First-principles data

r²SCAN+rVV10 gives Cs3RbPtTe (Pmn21) a shear modulus G of 6 GPa and a Young modulus of 16 GPa.